Ru(Me-amd)2(CO)2 adsorbed on Al-terminated RuAl(100) precovered with 1.9 CH3CH(CH2)CH3 per nm², 1.61 nm² cell, Me-amd: N,N'-dimethylacetamidinate; rev-vdW-DF2; closest Ru(ads)–Al(surf) contact 3.06 Å; closest N(ads)–Al(surf) contact 1.98 Å; closest C(ads)–Al(surf) contact 2.04 Å; closest O(ads)–Al(surf) contact 2.02 Å; largest Ru-N bond length inside the adsorbate 2.12 Å; largest C-N bond length inside the adsorbate 1.46 Å